The etch step (*O)2Si(OH)2 + HF(g) → (*O)SiF(OH)2 + *OH (HF breaking the Si-O back bond) on OH-covered SiO₂ (0001) surface (α-quartz model) with 9.7 silanediol-type hydroxyls per nm², counted as OH (cell area 1.44 nm²) was studied in rev-vdW-DF2//r2SCAN+rVV10 (remark: not checked against measurements), where its pre-reaction adsorption energy, negative for a bound state equals -0.55 eV, its reaction energy with the separated reactants as the zero of energy equals 0.11 eV and its ΔE_rxn (separated reactants → product, most favourable site found) equals -0.15 eV.